Simulation summary

- Au Σ11(113) with Ca: our DFT code (PBE) γ_GB 0.024 J m⁻², interface separation work (W_sep) 1.66 J m⁻², weakest-bound solute segregation energy -0.178 eV, grain boundary excess length 0.681 Å
- rhenium (10-12) twin interface decorated with two silicon atoms: our DFT code (PBE) γ_GB -0.344 J m⁻², interface separation work (W_sep) 5.45 J m⁻², grain boundary embrittling potency 0.757 eV per solute
- (Cu, Ni)-codoped Σ5(210) GB in Al: our DFT code (PBE) γ_GB -0.112 J m⁻², interface separation work (W_sep) 2.04 J m⁻², grain boundary excess length 0.668 Å
- Ti Σ7(21-30) GB + Ni: VASP (PBEsol) γ_GB 0.162 J m⁻², ΔE_seg -0.853 eV per solute, weakest-bound solute segregation energy -0.853 eV, grain boundary excess length 0.230 Å
- W Σ5(310) with two B: our DFT code (PBE) γ_GB -2.03 J m⁻², grain boundary embrittling potency -0.822 eV per solute, grain boundary excess length 0.469 Å
- Σ5(310) grain boundary in niobium with segregated carbon: our DFT code (PBE) γ_GB 0.691 J m⁻², ΔE_seg -1.16 eV per solute, grain boundary embrittling potency -1.01 eV per solute, weakest-bound solute segregation energy -1.16 eV
- Cu Σ5(310) with C and Sc: our DFT code (PBE) γ_GB -0.693 J m⁻², ΔE_seg -1.03 eV per solute, grain boundary excess length 1.22 Å
- Pd Σ11(113) GB with B solute: DFT (PBE) γ_GB 0.120 J m⁻², ΔE_seg -0.463 eV per solute, weakest-bound solute segregation energy -0.463 eV, grain boundary excess length 0.260 Å
- Σ5(310) grain boundary in copper with segregated calcium: our DFT code (PBE) γ_GB -0.553 J m⁻², ΔE_seg -1.87 eV per solute, weakest-bound solute segregation energy -1.87 eV, grain boundary excess length 1.40 Å
- Σ5(310) GB in Ag with two C solutes: our DFT code (PBE) γ_GB -1.91 J m⁻², interface separation work (W_sep) 1.01 J m⁻², grain boundary excess length 1.01 Å
- Σ5(310) grain boundary in palladium with segregated germanium: DFT (PBE) γ_GB 0.372 J m⁻², grain boundary embrittling potency -0.116 eV per solute, weakest-bound solute segregation energy -0.788 eV, grain boundary excess length 0.859 Å
- Al Σ11(113) GB with B solute: DFT (PBE) γ_GB -0.042 J m⁻², interface separation work (W_sep) 1.89 J m⁻², weakest-bound solute segregation energy -0.567 eV, grain boundary excess length 0.320 Å